Calculated properties

Q: What does rev-vdW-DF2 give for SiH2F2 adspecies on the Si-terminated (011) surface of PtSi (cell axes b < a < c)?
A: The zero-point energy change on adsorption is 0.02 eV, the net Bader charge on the adsorbate is -0.05 e, the work function change on adsorption (one adsorbate per 1.58 nm²) is 0.19 eV and the highest harmonic wavenumber of the adsorbate is 2216 cm-1.

Task: estimate the HSE06 (relaxed in HSE06) result for substitutional N at the O site in a-InGaZnO with In:Ga:Zn = 2:1:3 (O site, pre-defect nearest-neighbor distances 2.05 Å (In), 2.16 Å (Zn), 2.28 Å (In), 2.29 Å (In)) (remark: a learned potential made the glass; not checked against measurements, and a related check on crystals missed; the RPA puts such levels lower in energy; one site in one model).
Answer: transition level below conduction band (+1/-1) 0.52 eV

Q: What does optB88-vdW//r2SCAN+rVV10 give for tricarbonyl(2,3-dimethylbutadiene)ruthenium adsorbed on Mo(110) with a (2×1) array of threefold-coordinated O adatoms at a coverage of 0.5 ML (1.12 nm² surface unit cell) (remark: not checked against measurements; includes a rearrangement of the surface)?
A: The molecular adsorption energy (negative if bound) is -1.96 eV.

Q: What does r2SCAN-D4//ωB97X-D3(BJ) give for gaseous V(OMe) (name: methoxovanadium) (remark: not checked against measurements)?
A: The vertical ionization energy is 6.78 eV, the adiabatic ionization energy is 6.50 eV, the vertical electron affinity is 0.45 eV, the adiabatic electron affinity is 0.47 eV and the anion vertical detachment energy is 0.51 eV.

Task: estimate the r2SCAN+rVV10//rev-vdW-DF2 result for the reaction Ti(CH3)Cl3* + Si* → Ti(CH3)Cl2* + SiCl* on Si-terminated C49-TiSi2(021) (axes a < c < b) (remark: this method puts whole depositions too far uphill; the surface itself rearranges).
Answer: reaction energy (each species adsorbed separately) -1.39 eV

Task: estimate the PBE0-D3(BJ)//ωB97X-D3(BJ) result for gaseous RuO2 (name: ruthenium dioxide).
Answer: vertical ionization energy 10.18 eV

Task: estimate the DFT-r2SCAN result for substitutional N at the O site in a-InGaZnO with In:Ga:Zn = 4:1:1 (O site originally coordinated by four In atoms at 2.14, 2.18, 2.24 and 2.40 Å) (remark: a learned potential made the glass; not checked against measurements, and a related check on crystals missed; one site in one model).
Answer: reaction energy of filling the O vacancy (negative if favourable) (from ½N2, charge 0 when empty and -1 when filled, Fermi level at the conduction band minimum) 0.84 eV and reaction energy of filling the O vacancy (negative if favourable) (from ½N2, charge +2 when empty and -1 when filled, Fermi level at the conduction band minimum) 0.85 eV

Q: What does PBEsol + Landauer transport give for Co solute at the (10-11)[1-210] STGB in hcp Ru (sitting substitutionally on Ru positions, solute excess counted as 1.52 solute atoms per nm²) (remark: the same calculation in r2SCAN missed its lab check on pure metals' clean boundaries; the functionals differ widely on the added resistance; what a magnetic solute adds depends strongly on the functional; the functionals differ on the solute's moment; may not be converged; its magnetic state is unsure)?
A: The specific resistance of one spin channel alone (spin up) is 0.607 fΩ m² and the specific resistance of one spin channel alone (spin down) is 0.607 fΩ m².